Computed values

defect chalcopyrite CdIn2Te4 (external pressure of 2 GPa) was studied in r²SCAN, where its lattice parameter a equals 6.212 Å, its c equals 12.35 Å, its density equals 5.942 g/cc, its average nearest-neighbor distance equals 2.790 Å, its shortest In–neighbor distance in the first coordination shell equals 2.785 Å and its maximum distance from In to its first-shell neighbors equals 2.799 Å. Experimentally, CdIn2Te4 (defect chalcopyrite, I-4) at ambient pressure has a = 6.205, c = 12.41 Å (298 K) and a density of 5.9 g/cm³.